Task: estimate the transition-state theory on rev-vdW-DF2//r2SCAN+rVV10 result for the reaction MoCp2H2 → MoH(C5H5)2* + H* (MoCp2H2 = bis(cyclopentadienyl)dihydridomolybdenum) at a full inhibitor layer of acetylacetone (enol) (bound by Hacac → C5H7O2* + ½ H2; 2.7 per nm²), less one molecule per cell, on pristine W(110) (1.48 nm² periodic slab, gas held at 10 Pa) (remark: not checked against measurements; an unconfirmed saddle; with estimated vibrations).
Answer: log kb (base 10, backward reaction, s⁻¹) at 250 °C 12.6 and log10 of the reaction probability at 250 °C 0.0

Task: estimate the transition-state theory on rev-vdW-DF2//r2SCAN+rVV10 result for the reaction WCl5 → WCl4* + Cl* at a full inhibitor layer of aniline (bound by aniline → C6H6N* + ½ H2; 4.5 per nm²), less one molecule per cell, on pristine TiN(100) (1.78 nm² periodic slab, gas held at 10 Pa) (remark: not checked against measurements; from a constrained structure, not a true saddle; with estimated vibrations).
Answer: log kb (base 10, backward reaction, s⁻¹) at 400 °C 4.2 and log10 of the reaction probability at 400 °C 0.0

Task: estimate the transition-state theory on rev-vdW-DF2//r2SCAN+rVV10 result for the reaction Ru(tmm)(CO)3 → Ru(tmm)(CO)2* + CO* (Ru(tmm)(CO)3 = tricarbonyl(trimethylenemethane)ruthenium) at a full inhibitor layer of hexafluoroacetylacetone (enol) (bound by Hhfac → C5HO2F6* + ½ H2; 2.7 per nm²) on pristine Cu(111) (1.48 nm² periodic slab, gas held at 10 Pa) (remark: not checked against measurements; a higher saddle may lie on the way; a product has no bond to the surface, and might desorb; from a constrained structure, not a true saddle; the inhibitors move aside, over an unknown barrier; with estimated vibrations).
Answer: log kb (base 10, backward reaction, s⁻¹) at 250 °C 2.5

Q: What does transition-state theory on HSE06-D3(BJ)//r2SCAN+rVV10 give for the reaction O-H* + MoOF4 → O-MoOF3* + HF on amorphous HfO2 with 6.7 OH/nm² (1.19 nm² periodic slab, gas held at 10 Pa) (remark: r2SCAN+rVV10 missed its lab check on sticking probabilities; one patch of a glass that a learned potential made; the products lie above the transition state; the saddle covers only part of the step)?
A: The log kb (base 10, backward reaction, s⁻¹) at 250 °C is 12.2 and the log10 of the reaction probability at 250 °C is 0.0.

Task: estimate the transition-state theory on ωB97M-V//r2SCAN+rVV10 result for the reaction O-H* + SiHCl3 → O-SiHCl2* + HCl on amorphous Si2N2O (1.7 NH2/nm², 3.4 OH/nm², 3.4 NH/nm²) (1.18 nm² periodic slab, gas held at 10 Pa) (remark: r2SCAN+rVV10 missed its lab check on sticking probabilities; its edge-sharing tetrahedra may be unusually reactive; one patch of a glass that a learned potential made; the adsorbed by-product has given its proton to another atom; the slab has a lower form).
Answer: log kb (base 10, backward reaction, s⁻¹) at 250 °C 0.9

Task: estimate the transition-state theory on optB88-vdW//r2SCAN+rVV10 result for the reaction OH* + phenol → OPh* + H2O on amorphous Al2O3 with 7.2 OH/nm² (1.11 nm² periodic slab, gas held at 10 Pa) (remark: r2SCAN+rVV10 missed its lab check on sticking probabilities; one patch of a glass that a learned potential made; the slab has a lower form).
Answer: log kb (base 10, backward reaction, s⁻¹) at 250 °C 11.2 and log10 of the reaction probability at 250 °C -0.8

Task: estimate the transition-state theory on rev-vdW-DF2//r2SCAN+rVV10 result for the reaction MoO2Cl2 → MoO2Cl* + Cl* on bare cubic TaN(100), distorted (1.54 nm² cell, gas at 10 Pa) (remark: this method missed its lab check on sticking probabilities; a higher saddle may lie on the way; a structure isn't fully relaxed; its electronic state is in doubt; the ideal slab's distortion is peculiar to this cell; the product is barely a minimum; the saddle may be that of another motion).
Answer: log kb (base 10, backward reaction, s⁻¹) at 250 °C 12.1

Task: estimate the transition-state theory on HSE06-D3(BJ)//r2SCAN+rVV10 result for the reaction O-H* + Ru(PhEt)(Et-chd) → O-Ru(PhEt)(Et-chd·H)* (Ru(PhEt)(Et-chd) = (1-ethyl-1,4-cyclohexadiene)(ethylbenzene)ruthenium) on amorphous SiO2 with 4.1 OH per nm² (1.45 nm² cell, gas at 10 Pa) (remark: r2SCAN+rVV10 missed its lab check on sticking probabilities; a higher saddle may lie on the way; a lower path may exist; an approximate top, which may be no true saddle; one patch of a glass that a learned potential made; the slab has a lower form).
Answer: log kb (base 10, backward reaction, s⁻¹) at 250 °C 8.3

Q: What does transition-state theory on r2SCAN+rVV10 give for the reaction N-H* + TiBr4 → N-TiBr3* + HBr on amorphous Si3N4 with 4.3 NH2 and 4.3 NH per nm² (1.16 nm² cell, gas at 10 Pa) (remark: this method missed its lab check on sticking probabilities; its edge-sharing tetrahedra may be unusually reactive; one patch of a glass that a learned potential made; the adsorbed by-product has given its proton to another atom; the saddle may be that of another motion; the slab has a lower form)?
A: The log kb (base 10, backward reaction, s⁻¹) at 250 °C is 8.1.

Q: What does transition-state theory on r2SCAN+rVV10 give for the reaction Ru(chd)(CO)3 → Ru(chd)(CO)2* + CO* (Ru(chd)(CO)3 = tricarbonyl(1,3-cyclohexadiene)ruthenium) at a full inhibitor layer of aniline (bound by aniline → C6H6N* + ½ H2; 1.9 per nm²) on pristine Ru(0001) (1.57 nm² periodic slab, gas held at 10 Pa) (remark: not checked against measurements; from a constrained structure, not a true saddle; with estimated vibrations)?
A: The log kb (base 10, backward reaction, s⁻¹) at 250 °C is 7.2 and the log10 of the reaction probability at 250 °C is 0.0.

Task: estimate the transition-state theory on rev-vdW-DF2//r2SCAN+rVV10 result for the reaction Hf(NMe2)4 → C8H23HfN4* + H* (by C-H scission; Hf(NMe2)4 = tetrakis(dimethylamido)hafnium) at a full inhibitor layer of butanal (bound by butanal → C4H7O* + ½ H2; 5.9 per nm²) on bare Mo(110) (1.54 nm² cell, gas at 10 Pa) (remark: not checked against measurements; a higher saddle may lie on the way; a product has no bond to the surface, and might desorb; with estimated vibrations).
Answer: log kb (base 10, backward reaction, s⁻¹) at 250 °C -7.7

Task: estimate the transition-state theory on r2SCAN+rVV10 result for the reaction O-H* + HfCl4 → O-HfCl3* + HCl on hydroxylated (0001) surface of hexagonal La2O3 with 10.0 OH groups per nm² (1.20 nm² periodic slab, gas held at 10 Pa) (remark: this method missed its lab check on sticking probabilities; a higher saddle may lie on the way; other bonds change too; the saddle may be that of another motion; the slab has a lower form; the surface has many forms, and lower ones may exist; with estimated vibrations).
Answer: log kb (base 10, backward reaction, s⁻¹) at 250 °C 10.4 and log10 of the reaction probability at 250 °C 0.0

Task: estimate the transition-state theory on ωB97M-V//r2SCAN+rVV10 result for the reaction O-H* + MoO2Cl2 → O-MoO2Cl* + HCl on hydroxylated m-ZrO2(-111), bridging OH coverage 4.5 nm⁻² (1.33 nm² periodic slab, gas held at 10 Pa) (remark: r2SCAN+rVV10 missed its lab check on sticking probabilities; a higher saddle may lie on the way; the saddle covers only part of the step).
Answer: log kb (base 10, backward reaction, s⁻¹) at 250 °C 7.5 and log10 of the reaction probability at 250 °C 0.0